First-principles data

Task: estimate the SevenNet-l3i5 (machine-learned potential) result for Hf₅Os₄Co (P4/mmm, tetragonal) (under biaxial strain of +3% in the (001) plane).
Answer: average volume per atom 17 Å3/atom

Q: What does r²SCAN give for Mo₄Rh₈Co₃Ni (Cm, monoclinic) (under biaxial strain of -1% in the (010) plane) (remark: doubtful)?
A: The average volume per atom is 13 Å3/atom.

Task: estimate the r²SCAN result for Ti₂WMoCo₈ (P3m1, trigonal) (remark: doubtful).
Answer: average volume per atom 12 Å3/atom

Task: estimate the HSE result for ordered Mo₀.₅W₀.₅N₂ (P6̄m2, hexagonal) (under biaxial strain of +2% in the (112̄0) plane).
Answer: average volume per atom 10 Å3/atom

Task: estimate the rev-vdW-DF2 result for HfTaSe₄ (P3̄m1, trigonal) (under biaxial strain of +0.5% in the (0001) plane).
Answer: average volume per atom 23 Å3/atom

Q: What does BEEF-vdW give for O (Cmme)?
A: The average volume per atom is 13 Å3/atom.

Q: What does GGA-PBEsol give for Zn₇S₂Se₂Te₃ (C2/m, monoclinic)?
A: The average volume per atom is 20 Å3/atom.

Task: estimate the GGA-PBEsol result for MgHg₂S₃ (Imm2, orthorhombic) (remark: doubtful: it relaxed to a cell whose proportions differ from the given one's by over 8%).
Answer: average volume per atom 24 Å3/atom